DFT results

| Compound | Case | Functional | Remark | Formation energy [eV/atom] |
|---|---|---|---|---|
| MoSTe | isolated sheet | revPBE | doubtful: it includes the strain energy of another functional's geometry | -0.48 |